First-principles data

formula  system  theory  remark  result
pristine W(110)  reaction [S]* + MoCp2H2 → H* + [S]MoH(C5H5)2* (MoCp2H2 = bis(cyclopentadienyl)dihydridomolybdenum) at a full inhibitor layer of butanethiol (bound by BuSH → C4H9* + S* + ½ H2; 2.7 per nm²), cell footprint 1.48 nm², gas pressure set to 10 Pa  transition-state theory on rev-vdW-DF2//r²SCAN+rVV10  not checked against measurements; a spectator ligand has slipped on or left its metal; with estimated vibrations  base-10 logarithm of the unimolecular rate constant from the adsorbed state in s⁻¹ at 250 °C -13.3
amorphous Si3N4 with 4.3 NH2 and 4.3 NH per nm²  reaction [C2H3O2]* + Hf(MeCp)2Me(OMe) → Me* + [C2H3O2]Hf(MeCp)2(OMe) (Hf(MeCp)2Me(OMe) = methoxo(methyl)bis(methylcyclopentadienyl)hafnium) at a full inhibitor layer of acetic acid (bound by AcOH + NH2* → C2H3O2* + NH3; 4.3 per nm²), 1.16 nm² cell, gas at 10 Pa  transition-state theory on HSE06-D3(BJ)//r²SCAN+rVV10  not checked against measurements; an unconfirmed saddle; its edge-sharing tetrahedra may be unusually reactive; one patch of a glass that a learned potential made; the slab has a lower form; with estimated vibrations  base-10 logarithm of the unimolecular rate constant from the adsorbed state in s⁻¹ at 250 °C -17.4
amorphous HfO2 with 6.7 OH per 100 Å² of surface  reaction O-H* + Ru(tmm)(CO)3 → O-Ru(CO)3(tmm·H)* (Ru(tmm)(CO)3 = tricarbonyl(trimethylenemethane)ruthenium) at a full inhibitor layer of acetic acid (bound by AcOH + OH* → C2H3O2* + H2O; 6.7 per nm²), less one molecule per cell,, cell footprint 1.19 nm², gas pressure set to 10 Pa  transition-state theory on HSE06-D3(BJ)//r²SCAN+rVV10  not checked against measurements; a surface atom is drawn up, over an unknown barrier; an unconfirmed saddle; one patch of a glass that a learned potential made; with estimated vibrations  base-10 logarithm of the unimolecular rate constant from the adsorbed state in s⁻¹ at 250 °C -4.7
amorphous SiO2 with 4.1 OH per 100 Å² of surface  reaction [C2H3O2]* + Hf(OtBu)4 → OtBu* + [C2H3O2]Hf(OtBu)3 (Hf(OtBu)4 = tetrakis(tert-butoxo)hafnium) at a full inhibitor layer of acetic acid (bound by AcOH + OH* → C2H3O2* + H2O; 3.4 per nm²), cell footprint 1.45 nm², gas pressure set to 10 Pa  transition-state theory on HSE06-D3(BJ)//r²SCAN+rVV10  not checked against measurements; an unconfirmed saddle; one patch of a glass that a learned potential made; the slab has a lower form; with estimated vibrations  base-10 logarithm of the unimolecular rate constant from the adsorbed state in s⁻¹ at 250 °C 0.0
amorphous Al2O3 with 7.2 OH per 100 Å² of surface  reaction O-H* + MoO2Cl2 → O-MoO2Cl* + HCl at a full inhibitor layer of methanethiol (bound by MeSH + OH* → CH3S* + H2O; 4.5 per nm²), cell footprint 1.11 nm², gas pressure set to 10 Pa  transition-state theory on optB88-vdW//r²SCAN+rVV10  not checked against measurements; one patch of a glass that a learned potential made; the slab has a lower form; with estimated vibrations  base-10 logarithm of the unimolecular rate constant from the adsorbed state in s⁻¹ at 400 °C 2.5
amorphous TiO2 with 4.1 OH per 100 Å² of surface  reaction [C5H5N]H* + Hf(NMe2)4 → [C5H5N]Hf(NMe2)3* + HNMe2 (Hf(NMe2)4 = tetrakis(dimethylamido)hafnium) at a full inhibitor layer of pyridine (bound by pyridine + H* → C5H6N*; 1.4 per nm²), less one molecule per cell,, cell footprint 1.46 nm², gas pressure set to 10 Pa  transition-state theory on optB88-vdW//r²SCAN+rVV10  not checked against measurements; a higher saddle may lie on the way; from a constrained structure, not a true saddle; one patch of a glass that a learned potential made; with estimated vibrations  base-10 logarithm of the unimolecular rate constant from the adsorbed state in s⁻¹ at 250 °C 2.4
bare Ru(0001)  reaction Ru(chd)(CO)3 → C9H7O3Ru* + H* (by C-H scission; Ru(chd)(CO)3 = tricarbonyl(1,3-cyclohexadiene)ruthenium), 1.01 nm² cell, gas at 10 Pa  transition-state theory on rev-vdW-DF2//r²SCAN+rVV10  this method missed its lab check on sticking probabilities; a lower path may exist; with estimated vibrations  base-10 logarithm of the unimolecular rate constant from the adsorbed state in s⁻¹ at 250 °C 2.2
clean TiN(100)  reaction SiMe2(NMe2)2 → C6H17N2Si* + H* (by C-H scission, on the surface's metal atoms; SiMe2(NMe2)2 = bis(dimethylamino)dimethylsilane), cell footprint 1.16 nm², gas pressure set to 10 Pa  transition-state theory on optB88-vdW//r²SCAN+rVV10  r2SCAN+rVV10 missed its lab check on sticking probabilities; with estimated vibrations  base-10 logarithm of the unimolecular rate constant from the adsorbed state in s⁻¹ at 250 °C -3.5
amorphous Ta2O5 with 4.7 OH per 100 Å² of surface  reaction Ru(tmm)(CO)3 → Ru(tmm)(CO)2* + CO (Ru(tmm)(CO)3 = tricarbonyl(trimethylenemethane)ruthenium) at a full inhibitor layer of butanethiol (bound by BuSH + OH* → C4H9S* + H2O; 3.1 per nm²), less one molecule per cell,, cell footprint 1.27 nm², gas pressure set to 10 Pa  transition-state theory on ωB97M-V//r²SCAN+rVV10  not checked against measurements; an unconfirmed saddle; one patch of a glass that a learned potential made; the slab has a lower form; with estimated vibrations  base-10 logarithm of the unimolecular rate constant from the adsorbed state in s⁻¹ at 250 °C -8.6
bare Cu(111)  reaction Zr(NMe2)4 → Zr(NMe2)3* + NMe2* (Zr(NMe2)4 = tetrakis(dimethylamido)zirconium) at a full inhibitor layer of acetylacetone (enol) (bound by Hacac → C5H7O2* + ½ H2; 2.7 per nm²), less one molecule per cell,, 1.48 nm² cell, gas at 10 Pa  transition-state theory on rev-vdW-DF2//r²SCAN+rVV10  not checked against measurements; the inhibitors move aside, over an unknown barrier; with estimated vibrations  base-10 logarithm of the unimolecular rate constant from the adsorbed state in s⁻¹ at 250 °C 8.0
pristine Mo(110)  reaction [C4H9S]* + Mo(MeCp)(CO)2(NO) → [C4H9S]Mo(MeCp)(CO)(NO)* + CO (Mo(MeCp)(CO)2(NO) = dicarbonyl(methylcyclopentadienyl)(nitrosyl)molybdenum) at a full inhibitor layer of butanethiol (bound by BuSH → C4H9S* + ½ H2; 5.9 per nm²), cell footprint 1.54 nm², gas pressure set to 10 Pa  transition-state theory on optB88-vdW//r²SCAN+rVV10  not checked against measurements; from a constrained structure, not a true saddle; with estimated vibrations  base-10 logarithm of the unimolecular rate constant from the adsorbed state in s⁻¹ at 250 °C -42.6